{"compound": "[Pd(C3H2O4)2]²⁻ anion in water", "system": "square planar, singlet, ligand bound by 4 carboxyl O; ligand, in any protonation state: malonate", "method": "B3LYP-D4/C-PCM with 12 explicit outer waters", "average bond distance between Pd and the carboxyl O of the ligand [angstrom]": 2.017, "hydrogen-bond number N_HB (donor: solute, acceptor: outer waters)": 0.00, "hydrogen-bond number N_HB (donor: outer waters, acceptor: solute)": 11}